Computed values

Within r²SCAN ΔSCF, an In atom (neighbours O at 2.09, 2.09, 2.13, 2.15, 2.29 and 2.48 Å; nearest metal Zn at 2.98 Å; 3.23 Å from the defect) at interstitial H (charge +1; as a hydroxyl; nearest metals In at 2.7 Å, Zn at 2.7 Å, Zn at 2.8 Å, In at 2.8 Å and In at 2.9 Å) in amorphous mixed oxide of indium, gallium and zinc in the atomic proportions 4:1:1 (remark: not checked against measurements; a learned potential made the glass; without the cell's charged background, about 0.2 eV higher per unit of positive charge) is found to have a ΔBE(In 3d) relative to the In mean in the defect-free film of -0.03 eV.